HSE predicts that orthorhombic HfO₂ [#60] has a median energy of optical excitations of 10.92 eV.
LAK predicts that rhombohedral Sn₂O₃ [#148] has a median energy of optical excitations of 6.507 eV.
HSE gives Cu4Hf2Se5S [Pm] a median energy of optical excitations of 4.593 eV.
mTASK predicts that orthorhombic SeO₂ [#26] has a median energy of optical excitations of 8.726 eV.
GGA-PBEsol predicts that tetragonal Sc₂CrO₆ [#121] has a median energy of optical excitations of 5.533 eV.
GGA-PBEsol gives orthorhombic BeGeP₂ [#43] a median energy of optical excitations of 4.471 eV.
r2SCANh predicts that rhombohedral Al₃Ga₃PAs₅ [#146] has a median energy of optical excitations of 5.133 eV.
GGA-PBEsol gives orthorhombic ordered MgGa₂Sn₀.₅Ge₀.₅N₄ [#38] a median energy of optical excitations of 6.415 eV and a mixing enthalpy with respect to Pmm2 MgGa₂SnN₄ and Pmm2 MgGa₂GeN₄ of 4.931 meV/atom.
r²SCAN gives orthorhombic perovskite SrZrO₃ [#62] a median energy of optical excitations of 8.932 eV.
HSE predicts that BaSrIn4O8 [Pm] has a median energy of optical excitations of 10.27 eV and a mixing enthalpy with respect to P21/m BaIn₂O₄ and P21/m SrIn₂O₄ of 5.663 meV/atom.